DFT results

Compound  System  Theory  Remark  Thermodynamic charge-state transition energy (+3/+1) measured from the valence band top of amorphous In₂O₃ [eV]
single oxygen vacancy flanked by 2 N that substitute for 2 O, near the interface of amorphous HfO₂ on amorphous In₂O₃  2.4 Å from interface 1 on the amorphous In₂O₃ side  HSE06  one site in one model; the glass itself may hold the carrier; this method missed its lab check  1.71